Calculated properties

Al2 Au1 Ge1 Sr1 [I4mm, No. 107], 1.5 GPa by mBEEF -> average DOS within approximately ±0.2 eV of the Fermi level 0.247 states/eV per atom
Cd1 S1 Sn1 [P3m1, No. 156], under biaxial strain of +2.4% in the (0001) plane, other dimensions fixed by HSE12s -> average DOS within approximately ±0.2 eV of the Fermi level 0.276 states/eV per atom, average vF 7.070 10⁵ m/s
Ni3 Rh4 [Cm, No. 8] by optB88-vdW -> average DOS within approximately ±0.2 eV of the Fermi level 1.665 states/eV per atom, DOS spin polarization near EF -8.51 %, largest atomic spin magnetic moment 0.425 Bohr magnetons
As1 O2 Ti3 [P3̄m1, No. 164] by DFT-r2SCAN -> average DOS within approximately ±0.2 eV of the Fermi level 0.785 states/eV per atom